DFT results

When the Pt–O complex (Pt_Si–O_i) in diamond cubic elemental silicon (charge state +1, Cs symmetry) is calculated with r2SCAN, the mean distance from O to 2 Si neighbours (for the defect's O, 64-site cell, one k-point) is 1.619 Å and the net spin moment is 1 μB.